Simulation summary

clean C54-TiSi2(001), Cl atom (bonded to Al, and to Ti of the surface) of intact adsorbed AlMe2Cl, adsorption density 0.64 nm⁻² by RPBE ΔSCF on r²SCAN+rVV10 geometries (remark: its lab check passed, but had no case like this; the thin slab distorts; the surface is metastable, as it has a lower form; at best metastable, as a reacted form is lower) -> Cl 2p3/2 core-level binding energy (CLBE, Fermi-level reference, aligned to one measured peak) 199.40 eV
diamond cubic Si in Fd-3m, vanadium (V, which isn't a vacancy) on Si's site by r2SCAN (remark: may be far off, from a poor partition) -> vanadium Bader net charge at a total defect charge of -1 0.93 e
HfO2 in P21/c, cleavage along the (-111) plane, baddeleyite-type, setting with a < b < c and β = 100°, cut at an interlayer spacing of 0.67 Å, O termination on both faces by r2SCAN -> decohesion energy without relaxation at a separation of 0.15 Å beyond the equilibrium interplanar spacing 0.173 J m⁻², decohesion energy without relaxation at a separation of 0.3 Å beyond the equilibrium interplanar spacing 0.543 J m⁻², decohesion energy without relaxation at a separation of 0.4 Å beyond the equilibrium interplanar spacing 0.825 J m⁻², decohesion energy without relaxation at a separation of 0.45 Å beyond the equilibrium interplanar spacing 0.968 J m⁻², decohesion energy without relaxation at a separation of 0.6 Å beyond the equilibrium interplanar spacing 1.378 J m⁻², decohesion energy without relaxation at a separation of 0.8 Å beyond the equilibrium interplanar spacing 1.853 J m⁻²
AlN(10-10), with one NH2 on each top Al and one H on each top N, band of the antisymmetric C-H stretch of CH3 bonded to Si (6 modes per cell) at the reacting site after the step N-H* + SiMe3(NMe2) → N-SiMe3* + HNMe2, 0.9 nm² cell by PBEsol (remark: not checked against measurements; the product may have lower forms; rough, from few k-points) -> in-plane IR intensity per cell (x + y) 99 km/mol
w-GaN:Nd with Nd at 4.17% of cation sites, cell and ions relaxed to zero stress, single Ga46Nd2N48 SQS cell by r2SCAN (remark: not checked against measurements) -> a lattice parameter 3.215 Å, unit-cell dimension along the c axis 5.223 Å
beta-Ga2O3 in C2/m, defect pair of a substitutional silicon impurity at the gallium site and a hydrogen interstitial (Si_Ga–H_i), charge 0, at a 4-fold site of Ga, C1 symmetry, atom: the defect's Si, with 1 H and 4 O as neighbours by r2SCAN -> Einstein frequency along the stiffest axis (all other atoms fixed) 590 cm-1, single-atom vibrational frequency along the axis of intermediate stiffness with all other atoms frozen 566 cm-1, single-atom vibrational frequency in the softest direction with all other atoms frozen 536 cm-1
face-centered cubic Pt, platinum-vacancy-assisted migration of platinum-site copper, path: the lowest for long-range travel by RPBE -> E_mig 1.17 eV
ligand redistribution SiHCl3(g) + TiCl4(g) → SiCl4(g) + TiHCl3(g) by r²SCAN-D4//ωB97X-D3(BJ) (remark: not checked against measurements) -> enthalpy of the singlet transition state relative to the separated reactants at 298 K 119.6 kJ/mol
amorphous In-Ga-Zn oxide (In:Ga:Zn = 3:1:2), O atom (bonded to 3 In and 1 Zn at 1.98 to 2.28 Å), defect-free, quenched sample 6 by HSE06 on r²SCAN geometries (remark: such values missed their lab check; a learned potential made the glass) -> ¹⁷O QCC (C_Q) 2.41 MHz
clean Mo(110) surface, F atom (bonded to Mo; one of 2 alike) of intact adsorbed MoF6, adsorption density 0.89 nm⁻² by r²SCAN on r²SCAN+rVV10 geometries (remark: at best metastable, as a reacted form is lower) -> F Bader charge (ground state) -0.59 e
tetragonal GeO2, substitutional hafnium impurity at the germanium site (HfGe), neutral, defect concentration 1 × 10²⁰ cm⁻³ by HSE06 (partly with r²SCAN force constants) + T-matrix and Boltzmann transport (remark: the same calculation in r2SCAN missed its lab check) -> in-plane (⊥ c) lattice thermal conductivity at room temperature 31.0 W m⁻¹ K⁻¹, lattice thermal conductivity along the c axis at room temperature 50.5 W m⁻¹ K⁻¹
short-circuited Mo(110)/Pca2_1-Hf0.5Zr0.5O2(001)/Mo(110) heterostructure, 8 cation planes thick, ordered alloy, bcc Mo strained to fit the film, abrupt single-domain model, polarization counted from cubic fluorite, with La in place of all the outermost cations and 1/2 O removed for each outermost cation at its top interface by RPBE on r²SCAN+rVV10 geometries (remark: not checked against measurements) -> ferroelectric modulation of the two-interface mean electron barrier (P↑ minus P↓) -0.29 eV, up-polarity energy with respect to down polarity -0.30 J m⁻²